Simulation summary

According to r²SCAN, a (11-20)-oriented surface of Pd3Mg2Sb (P-3m1) (thickness t = 4.5 Å) has an avg. NN distance r_NN of 2.676 Å, a slab thickness between the outermost nuclei of 2.506 Å and a smallest interatomic separation of 2.651 Å.
According to GGA-PBEsol, V2FeNiSn2 (I-42d) has a C13 of 105.2 GPa, a C33 of 271.2 GPa, a C44 of 47.05 GPa, a Poisson's ratio (Voigt–Reuss–Hill average) of 0.341, a v_L (polycrystal) of 5.456 km s⁻¹ and a transverse acoustic velocity v_T in polycrystalline form of 2.678 km s⁻¹.
At the r²SCAN level, a Cd_Nb center in NbS (P3m1) (1/18 substitution) shows a unit-cell parameter a of 3.310 Å, a length of lattice vector c of 3.345 Å, an average bond length at the dopant site (6 nearest neighbors) of 2.622 Å and a relative change in volume per atom of 1.572 %.
According to r²SCAN, a neutral V_Al center (6-fold site) in Al2O3 (P63/mmc) (40-site supercell) has a net spin magnetic moment per cell of 3 μB and a largest on-site spin moment of 0.457 μB.
At the HSE06 level, a (0001)-oriented surface of hexagonal BiK3 (P63/mmc) (thickness t = 10.9 Å) shows an avg. NN distance r_NN of 3.625 Å, a slab thickness between the outermost nuclei of 9.062 Å and a smallest interatomic separation of 3.575 Å.
At the rev-vdW-DF2 level, Cd substituting for Ta in 2H-TaS2 (P63/mmc) (1 in 8) (remark: doubtful: the cells may differ in a second way, such as a distortion that only some of them made, so their differences needn't come from the stated change) shows a density of states within about 0.4 eV of the Fermi energy of 0.568 states/eV per atom.
According to GGA-PBEsol, a (110)-oriented surface of RuCr3 (P4/mmm) (thickness t = 8.0 Å) (remark: doubtful) has a work function Φ of 5.01 eV.
At the r²SCAN level, Ga4SiGeO2 (C2) shows an average volume per atom of 16.8 Å³/atom.
At the HISS level, a neutral V_Pd center (site 1 of 3) in Pd5Te (Cmmm) (36-site supercell) shows a density of states within about 0.4 eV of the Fermi energy of 0.407 states/eV per atom.
At the r2SCAN+D3(BJ) level, Ir substituting for Bi (site 2 of 2) in rhombohedral BaBiO3 (1 in 8) shows a substitution energy E_sub of 1.14 eV.
At the r²SCAN level, V3NbB4 (Cm) shows an average volume per atom of 9.7 Å³/atom.
According to DD-RSH-CAM, Na3Rb2Br5 (C2/m) has a computed largest spacing between adjacent energy levels near the Fermi level of 7.261 eV and a computed energy gap between occupied and unoccupied states of 7.261 eV.
At the r2SCAN+D3(BJ) level, Ga2Al3InTe3Se3 (Cm) shows an effective mass of electrons of 0.28 m_0.
At the MS-PBEl level, NiRhMg4 (P4/mmm) shows a density of states within about 0.4 eV of the Fermi energy of 0.401 states/eV per atom.
According to GW (G0W0@r2SCAN), a neutral Mg vacancy in MgIn2SnO6 (R3) (40-atom cell) has a computed largest spacing between adjacent energy levels near the Fermi level of 1.889 eV.
According to r²SCAN, a (0001)-oriented surface of Cu3Pd3Cr (P63/m) (thickness t = 6.6 Å) (remark: not the ground state) has a work function Φ of 4.92 eV.
According to SG4, a Sb_Te center (next to 2 In, 1 La and 3 Sr) in InLaSr2Te4 (P2/m) (1/16 substitution) (remark: doubtful: it includes the strain energy of another functional's geometry) has a substitution energy E_sub of 1.43 eV.
According to r2SCAN+rVV10, AuRuIr2Ca2 (C2/m) has an average volume per atom of 18.2 Å³/atom.
According to vdW-DF-cx, CdSr2Sb2 (Cmc21) has a computed bandgap energy of 0.71 eV.
At the evGW0@PBEsol level, BaPdSeS (P21/m) shows a computed bandgap energy of 0.85 eV.
At the GGA-PBEsol level, Y5SnS4 (I4/m) shows a computed bandgap energy of 0.00 eV.
At the r²SCAN level, a neutral V_Se center (site 1 of 2) in Cd5MgSe2Te4 (P3m1) (36-site supercell) shows a computed largest spacing between adjacent energy levels near the Fermi level of 1.021 eV and a computed energy gap between occupied and unoccupied states of 1.021 eV.
According to LDA, a neutral V_Sn center (next to 3 Ge and 1 Si) in Sn5Ge6Si5 (P3m1) (relative to the pure elements, supercell of 64 atoms) (remark: doubtful: it includes the strain energy of another functional's geometry) has an E_f of 2.42 eV.
According to GGA-PBEsol, a (100)-oriented surface of SnRhSr (P4/nmm) (thickness t = 9.0 Å) has a γ_surf of 0.77 J/m2.
At the PET-OMat-S (machine-learned potential) level, In2CuNi2 (P-3m1) shows an average volume per atom of 16.2 Å³/atom.
According to GGA-PBEsol, the (110) surface of CrMn2Si (P4/mmm) (3.9 Å film) (remark: doubtful) has a spin polarization around the Fermi energy of -48.31 % and a largest on-site spin moment of 1.918 μB.
According to MS-B86bl, CuPd2Hf (Pmmn) has a density of states within about 0.4 eV of the Fermi energy of 0.402 states/eV per atom.
According to MACE-MPA-0 (machine-learned potential), a Ge_In center in SnIn2MgAs4 (I-42m) (1/10 substitution) has a substitution energy E_sub of 0.78 eV.
At the GGA-PBEsol level, Hf4Zr2S3 (P-1) shows a density of states within about 0.4 eV of the Fermi energy of 0.408 states/eV per atom, a G_VRH of 57.74 GPa, a Hill-averaged Young's modulus of 152.3 GPa, a maximum zone-centre vibrational frequency of the computational cell of 374.0 1/cm, a ΔH_mix relative to Zr2S (P-3m1) and Hf2S (P-3m1) of 1.303 meV/atom and a Poisson's ratio (Voigt–Reuss–Hill average) of 0.319.
At the LDA level, the (100) surface of Ga5Ge (Cmmm) (11.7 Å film) (remark: doubtful) shows a density of states within about 0.2 eV of the Fermi energy of 0.409 states/eV per atom.
According to r²SCAN, a Zn_Al center in B2 AlCo (Pm-3m) (1/16 substitution) has a unit-cell parameter a of 2.824 Å, an average bond length at the dopant site (8 nearest neighbors) of 2.462 Å and a relative change in volume per atom of 0.028 %.
According to r²SCAN, the (010) surface of Ca3Mg2Ga (Cmmm) (16.1 Å film) has a density of states within about 0.2 eV of the Fermi energy of 0.635 states/eV per atom.